When the (110) surface of TaMn4Al3 in P4/mmm (10.6 Å film) is calculated with GGA-PBEsol, the electron work function is 4.75 eV.

We ran r²SCAN on the (110) surface of Pd2InGa in P4/mmm (10.9 Å film) and found that its surface energy per unit area is 0.89 J/m^2.

We ran GGA-PBEsol on MnK2GeF6 (10-10) in R-3, #148 (thickness t = 7.0 Å) and found that its E_vac − E_CBM is 1.74 eV.

We ran SevenNet-l3i5 (machine-learned potential) on ordered Mg0.2Hg0.8Te in R3m, #160 and found that its lowest zone-centre optic mode frequency (negative when imaginary) is 16.86 cm^-1.

We ran LDA on the (110) surface of ScIrBi in F-43m (9.0 Å film) and found that its surface energy per unit area is 1.35 J/m^2.

When the (101) facet of CrRh2 intermetallic in I4/mmm, #139 (thickness t = 12.9 Å) is calculated with MS-PBEl, the density of states N(E) averaged over approximately EF ± 0.2 eV is 0.987 states/eV per atom.

We ran HSE on a Pd atom occupying a Zn lattice site in stannite-type copper zinc germanium sulfide (1 of 5 replaced) and found that its computed max. energy gap near EF is 0.905 eV and its computed highest occupied to lowest unoccupied eigenvalue gap is 0.353 eV. Measurements on undoped Cu2ZnGeS4 (stannite, I-42m) find a band gap of 2.25 eV (300 K, direct).

We ran HSE on the (110) facet of NbRu2Fe intermetallic in P4/mmm, #123 (thickness t = 11.0 Å) and found that its electron work function is 4.64 eV.

When Pb substituting for Bi in BaSrBiSbO6 in R3 (1 in 4) is calculated with TM (remark: doubtful), the M_tot per cell is 0.480 μB and the maximum site-projected spin moment is 0.117 μB.

We ran GFN1-xTB (tight binding) on Ge substituting for Se in 2H-NbSe2 in P63/mmc (1 in 16) (remark: doubtful: the cells may differ in a second way, such as a distortion that only some of them made, so their differences needn't come from the stated change) and found that its density of states N(E) averaged over approximately EF ± 0.4 eV is 0.948 states/eV per atom.

We ran optPBE-vdW on a Ba atom occupying a Sr lattice site in SrYIr4 intermetallic in F-43m, #216 (1 of 4 replaced) and found that its density of states N(E) averaged over approximately EF ± 0.4 eV is 0.817 states/eV per atom.

We ran GGA-PBEsol on Y5Ni2Bi intermetallic in Fmmm, #69 and found that its density of states N(E) averaged over approximately EF ± 0.4 eV is 1.039 states/eV per atom.

We ran LDA (VWN) on a Mg atom occupying a Pt lattice site in 1T-platinum diselenide (16.7% Mg-doped) and found that its density of states N(E) averaged over approximately EF ± 0.4 eV is 0.320 states/eV per atom.

When A15 V3Ge in Pm-3n is calculated with HSE, the density of states N(E) averaged over approximately EF ± 0.4 eV is 0.893 states/eV per atom.

When the (010) facet of CeRuSn intermetallic in C2/m, #12 (thickness t = 7.1 Å) is calculated with HSE (remark: doubtful: it includes the strain energy of another functional's geometry), the surface energy per unit area is 1.22 J/m^2.

We ran HSE on cubic perovskite rubidium lead bromide and found that its computed Eg is 2.32 eV.